First-principles data

| Compound | System | Theory | Remark | Result |
|---|---|---|---|---|
| chlorinated monoclinic HfO2(-111), with 2.3 terminal Cl and 6.9 bridging Cl per nm² | one impact of a neutral 50 eV Ar atom, incident along the normal, aimed at a point 0.1 Å from the middle of the widest gap between the top atoms, on a line that passes 0.14 Å from O 0.6 Å below the top and 1.89 Å from Hf 0.1 Å below the top, slab at 0 K, depths below the host's highest atom, negative above it | r2SCAN molecular dynamics | one trajectory, not a mean | kinetic energy of the projectile (at 26.9 fs) 33.62 eV; kinetic energy of the projectile (at 30.2 fs) 23.16 eV; kinetic energy of the projectile (at 62.5 fs) 7.08 eV; kinetic energy of the projectile (at 102.2 fs) 1.95 eV; kinetic energy of the projectile (at 207.8 fs) 1.79 eV; kinetic energy of the projectile (at 330.8 fs) 0.42 eV |
| initially bare Si(100), with buckled dimers (p(2×2)), after adding 13.5 F per nm² | one impact of a neutral 5 eV Cl atom, incident along the normal, aimed at a point 0.1 Å from the highest Si atom, on a line that passes 1.30 Å from F 0.8 Å above the top and 1.50 Å from F 0.6 Å above the top, slab at 0 K, depths below the host's highest atom, negative above it | r2SCAN molecular dynamics | one trajectory, not a mean | kinetic energy of the projectile (at 116.3 fs) 0.40 eV; kinetic energy of the projectile (at 158.7 fs) 0.23 eV; kinetic energy of the projectile (at 201.5 fs) 0.34 eV; kinetic energy of the projectile (at 242.1 fs) 0.34 eV |